Computed values

Within r2SCAN, LaCuAl3 (Fmm2) is found to have a calculated energy band gap of 0.00 eV.
LuPtP (P-6m2) was studied in LDA, where its electronic density of states near the Fermi level (within about 0.2 eV) equals 0.374 states/eV per atom and its average band velocity magnitude at EF equals 5.919 10⁵ m/s.
Within LDA, Ba₂HfS₂Se₂ (I4/mmm) (remark: doubtful: it includes the strain energy of another functional's geometry) is found to have a ΔEf of -2.12 eV atom⁻¹.
SrMn₂P₂ (P-3m1) was studied in r2SCAN (remark: doubtful: it relaxed to a cell whose proportions differ from the given one's by over 8%), where its magnetic moment equals 1.96 Bohr magnetons per atom.
Within HSE06, PbO2 (I41/amd) is found to have a calculated direct gap Eg,dir of 1.396 eV.
Within r2SCAN, Mg₂Cd₅Se₇ (R3m) is found to have a mean atomic volume of 28.1 Å3/atom.
Fr₂ZnTe₂ (Ibam) was studied in r2SCAN, where its low-frequency dielectric constant equals 8.3.
NbIr (P4/mmm) (+1.6% (110) biaxial strain, out-of-plane dimension fixed) was studied in HSE06 (remark: without LO-TO splitting), where its ω_max(Γ) equals 190 1/cm.
Within PET-OMat-S (machine-learned potential), Sn₂GeSi (Pmm2) is found to have a K0 of 48 GPa.
In₄N₂PSb (P3m1) ((0001) biaxial strain, ε = -3%) was studied in r2SCAN+D3(BJ)-ATM, where its average in-plane stress (σxx + σyy)/2 (tensile > 0) equals -3.664 GPa.
Rh₄As₄Te₃S (Cm) was studied in MACE-MPA-0 (machine-learned potential), where its mean atomic volume equals 20.1 Å3/atom.
Cu₄P (I4/m) (lattice parameters set to Cu₄As values) was studied in HSE06, where its lowest zone-center optical phonon frequency (negative if imaginary) equals -51.31 1/cm.